Formula	Case	Method	Remark	Result
amorphous SiO2 with 4.1 OH per nm²	C atom (in a molecule with no bond to the surface; bonded to H and 2 C; one of 5 alike) of intact adsorbed aniline, coverage 0.69 per nm²	r2SCAN on r2SCAN+rVV10 geometries	one small patch, and a learned potential made the glass; the surface is metastable, as it has a lower form	ground-state Bader charge of C 0.05 e; Bader atomic charge q(C) in the core-hole final state, hole charge counted -1.24 e; Bader electrons gained by the adsorbate upon core-hole creation (overestimates the charge transfer) 0.07; peak-to-peak variation of the initial-state carbon 1s shift among like atoms 0.22 eV
bare Ru(0001)	C atom (bonded to 2 O and C) of intact adsorbed EtCOOH, coverage 0.99 per nm²	r2SCAN on r2SCAN+rVV10 geometries	-	ground-state Bader charge of C 1.55 e; Bader atomic charge q(C) in the core-hole final state, hole charge counted 0.36 e; Bader electrons gained by the adsorbate upon core-hole creation (overestimates the charge transfer) 0.91
Si(100)-(2×1) with two H atoms per dimer, one at each end	C atom (in C5H9O2; bonded to 3 H and C; one of 2 alike) of reacted acetylacetone (enol) (turned into C5H9O2 (with H from the slab, on Si)), adsorption density 0.85 nm⁻²	r2SCAN on r2SCAN+rVV10 geometries	other products may be lower	ground-state Bader charge of C 0.05 e; Bader atomic charge q(C) in the core-hole final state, hole charge counted -1.09 e; Bader electrons gained by the adsorbate upon core-hole creation (overestimates the charge transfer) 0.11
bare Mo(110) surface	C atom (bonded to H and 2 C, and to Mo of the surface; C-C 1.43 to 1.45 Å, C-surface Mo 2.58 Å) of intact adsorbed aniline, adsorption density 0.89 nm⁻²	r2SCAN on r2SCAN+rVV10 geometries	-	ground-state Bader charge of C -0.23 e; Bader atomic charge q(C) in the core-hole final state, hole charge counted -1.25 e; Bader electrons gained by the adsorbate upon core-hole creation (overestimates the charge transfer) 0.84
clean (010) face of orthorhombic NiSi (Pnma, shortest axis b)	C atom (in C2F3O; bonded to O and C, and to Si and Ni of the surface) of reacted CF3COOH (split into OH (on Si) and C2F3O (on Ni and Si)), adsorption density 0.89 nm⁻²	r2SCAN on r2SCAN+rVV10 geometries	the thin slab distorts; the surface is metastable, as it has a lower form; other products may be lower	ground-state Bader charge of C -0.19 e; Bader atomic charge q(C) in the core-hole final state, hole charge counted -0.77 e; Bader electrons gained by the adsorbate upon core-hole creation (overestimates the charge transfer) 0.82
sapphire (alumina)	C_O–H_i center, charge -1, atom: C with 1 H at 1.08 Å and 4 Al at 1.88 to 1.97 Å, part of the defect	DFT (r2SCAN)	-	ground-state Bader charge of C -2.10 e
amorphous HfO2 with 6.7 OH per nm²	C atom (bonded to H and 2 C) of intact adsorbed acetylacetone (enol), coverage 0.84 per nm²	r2SCAN on r2SCAN+rVV10 geometries	one small patch, and a learned potential made the glass	ground-state Bader charge of C 0.06 e; Bader atomic charge q(C) in the core-hole final state, hole charge counted -1.23 e; Bader electrons gained by the adsorbate upon core-hole creation (overestimates the charge transfer) 0.11
4H-silicon carbide	B_Si–C_i center, 4H structure, charge state -1, at the silicon site coordinated by 4 carbon atoms at 1.88 to 1.89 Å	DFT (r2SCAN)	-	QTAIM charge of a single C atom 0.7 Å away from the defect centre -1.10 e; net Bader charge of one carbon atom located 1.9 Å from the center of the defect, for the lower-valued of 2 kinds of site there -2.68 e; average Bader charge of 2 C atoms 1.9 Å from the defect center (higher-valued of 2 types at that distance) -2.07 e; QTAIM charge of a single C atom 2.1 Å away from the defect centre -2.63 e; QTAIM charge of a single Si atom 2.6 Å away from the defect centre 2.67 e; ⟨q_Bader⟩ over 2 Si atoms at 2.9 Å from the defect centre 2.76 e
Ir(111), with a quarter layer of O in fcc hollows (2×2)	C atom (in C6H14NSi; bonded to H, N and 2 C; one of 2 alike) of reacted SiH3(NiPr2) (split into C6H14NSi (on Ir and O), 2 × H (on Ir) and OH (with O from the slab, with no bond to the surface)), coverage 0.98 per nm²	r2SCAN on r2SCAN+rVV10 geometries	other products may be lower	ground-state Bader charge of C 0.39 e; Bader atomic charge q(C) in the core-hole final state, hole charge counted -0.72 e; Bader electrons gained by the adsorbate upon core-hole creation (overestimates the charge transfer) 0.38